Formula, Space group, System, Theory, Result
HfV2WO10, P4, -, PBEsol, computed smallest direct gap 1.073 eV
LuBi2O4Cl, P4/mmm, on the lattice of SmBi2O4Cl, HSE06, computed smallest direct gap 2.789 eV
MgCdSnS3, P3m1, +1% biaxial strain in the (11-20) plane, r²SCAN, computed smallest direct gap 1.600 eV
Al6Fe3Ti2Hf, Imm2, in the unit cell of HfTi2Ru3Al6, PBEsol0, computed smallest direct gap 1.478 eV
Cd2Hg2S3Se, Amm2, -, HSE06, computed smallest direct gap 1.020 eV; directionally averaged hole effective mass (harmonic mean) 0.247 m₀
Ga5P2As2Sb, R3m, 6 GPa, r2SCANh, computed smallest direct gap 0.928 eV
RbClF2, C2/m, in the unit cell of CsClF2, HSE06, computed smallest direct gap 5.567 eV
CsSbF6, Fm-3m, -, HSE06, computed smallest direct gap 8.021 eV
Ag4FrBr5, Immm, -, PBEsol0, computed smallest direct gap 2.488 eV
zinc-blende Si0.5Ge0.5, F-43m, +1% (110) biaxial strain, SOGGA11-X, computed smallest direct gap 3.911 eV
HfSc2MgN4, P2/m, +1% [100] uniaxial strain, HISS+SOC, computed smallest direct gap 1.223 eV; ΔE vs. the undeformed cell 1.473 meV/atom; uniaxial stress (tension positive) 4.214 GPa
TiLa2MgO6, C2/m, +2.4% [001] uniaxial strain, HSE06, computed smallest direct gap 4.892 eV
Al2In4P3As3, P3m1, 4 GPa, HSE06, computed smallest direct gap 1.693 eV
Ga5PAs2Sb2, Imm2, -, r2SCANh, computed smallest direct gap 1.088 eV
GaIn2N3, P-3m1, -, AM05, computed smallest direct gap 0.622 eV
AlInB2P4, Pm, -, HSE12s, computed smallest direct gap 0.934 eV